At the DFT (r2SCAN) level, Pd12RuFe3 (#123) shows a bulk modulus of 189 GPa. At the r2SCAN+rVV10 level, Ca2Sb (#139) shows a formation energy of -1.1 eV/atom. At the r2SCAN+rVV10 level, SnAl2MgN4 (#7) shows a shear modulus of 95 GPa and a Young's modulus of 242 GPa. At the r2SCAN+rVV10 level, Rb2MnSnSe2S2 (P-421m) shows a volume of 28 Å³/atom.